DFT results

## TiV2C3 (P-3m1)
r²SCAN results
bulk modulus B_0: 301 GPa